Computed values

When a sheet of Bi2Te3 (+1% biaxial strain in its plane) is calculated with PET-OMat-S+D3(BJ) (machine-learned potential), the lowest zone-centre optic mode frequency (negative when imaginary) is 36.85 cm⁻¹.
When hexagonal AcBr3 (actinium bromide) in P63/m is calculated with DFT-r2SCAN, the lowest zone-centre optic mode frequency (negative when imaginary) is 57.17 cm⁻¹, the mean clamped-ion dielectric constant is 3.683, the direction-averaged n(0) is 1.919 and the linear birefringence (e-ray index minus o-ray index) is 0.072.
When hexagonal HfNb3C2N2 in P-6m2 is calculated with DFT-PBE, the lowest zone-centre optic mode frequency (negative when imaginary) is 93.51 cm⁻¹.
When SnSi3O8 in P3 is calculated with SevenNet-0 (machine-learned potential), the lowest zone-centre optic mode frequency (negative when imaginary) is -47.66 cm⁻¹.
As measured, ZnS (phase not stated) has a refractive index of 2.35 (at 589 nm, 293 K). As measured, ZnS (wurtzite, P63mc) has a size of the birefringence of 0.02. As measured, ZnS (zincblende, F-43m) has an electronic permittivity of 5. When 4H-zinc sulfide in P63mc (started as P63mc) is calculated with DFT-r2SCAN, the lowest zone-centre optic mode frequency (negative when imaginary) is 56.97 cm⁻¹, the mean clamped-ion dielectric constant is 5.409, the direction-averaged n(0) is 2.326 and the linear birefringence (e-ray index minus o-ray index) is 0.012.
When trigonal MgCuSSe in P3m1 is calculated with DFT-PBE, the lowest zone-centre optic mode frequency (negative when imaginary) is 64.93 cm⁻¹.
Experimentally, CaF2 (Fm-3m) has an electronic permittivity of 2.05. When α-calcium fluoride is calculated with DFT-PBE, the lowest zone-centre optic mode frequency (negative when imaginary) is 233.6 cm⁻¹ and the mean clamped-ion dielectric constant is 2.254.
We ran DFT-r2SCAN on rhombohedral ScInN2 in R-3m (+3% uniaxial strain along [0001]) and found that its lowest zone-centre optic mode frequency (negative when imaginary) is 123.3 cm⁻¹, its mean clamped-ion dielectric constant is 8.255 and its direction-averaged n(0) is 2.873.
When trigonal Hf2ZrS3Se3 in P3m1 is calculated with PET-MAD-S 1.6+D3(BJ) (machine-learned potential), the lowest zone-centre optic mode frequency (negative when imaginary) is 19.74 cm⁻¹.
When Au2PbPSb in Amm2 is calculated with SevenNet-0 (machine-learned potential), the lowest zone-centre optic mode frequency (negative when imaginary) is -39.16 cm⁻¹.
We ran SevenNet-l3i5 (machine-learned potential) on orthorhombic Mg3PAs in Pmm2 and found that its lowest zone-centre optic mode frequency (negative when imaginary) is 105.0 cm⁻¹.
When Li2Ni2CS in P4mm is calculated with MACE-MPA-0 (machine-learned potential), the lowest zone-centre optic mode frequency (negative when imaginary) is 75.59 cm⁻¹.
When hexagonal nickel(II) telluride is calculated with DFT (LDA), the lowest zone-centre optic mode frequency (negative when imaginary) is 103.7 cm⁻¹.
We ran SevenNet-0 (machine-learned potential) on SnGeSiO6 in Cc and found that its lowest zone-centre optic mode frequency (negative when imaginary) is 83.94 cm⁻¹.
When tetragonal Pb2ZrSnO6 in P4mm is calculated with MACE-MPA-0 (machine-learned potential), the lowest zone-centre optic mode frequency (negative when imaginary) is -54.25 cm⁻¹.
When 2H-copper gallium oxide is calculated with revPBE, the lowest zone-centre optic mode frequency (negative when imaginary) is 45.44 cm⁻¹.